First-principles data

Q: What does r2SCAN+rVV10 give for monoclinic CrTa4ZrB6 (space group P2/m)?
A: The density of states within about 0.4 eV of the Fermi energy is 0.263 states/eV per atom.

Q: What does DFT (PBEsol) give for Ti2MoIr2CoAl2 (space group P-4m2) (remark: without LO-TO splitting)?
A: The highest optical phonon frequency at Γ is 360 cm^-1.

Q: What does DFT (PBEsol) give for rhombohedral Ta2WCo9 (space group R3m) (under biaxial strain of +1% in the (10-10) plane)?
A: The volume per atom is 11.5 A^3/atom.

Q: What does MS0 give for monoclinic C2H6Hg2O6S2 (space group C2/c) (under 6 GPa pressure)?
A: The electron band mass is 0.69 m₀.

Q: What does DFT (PBEsol) give for cubic MgCr5S8 (space group F-43m)?
A: The magnetic moment is 1.14 μ_B/atom.

Q: What does MACE-MPA-0 (machine-learned potential) give for tetragonal IrCo2Pt2 (space group P4/n)?
A: The formation energy from the elements is 0.02 eV atom⁻¹.

Task: estimate the DFT (PBEsol) result for monoclinic Ag2InGaGeO6 (space group C2).
Answer: median energy of optical transitions 6.838 eV

Q: What does PBEsol+D3(BJ) give for triclinic P4SeO7 (space group P-1)?
A: The calculated bandgap is 3.24 eV.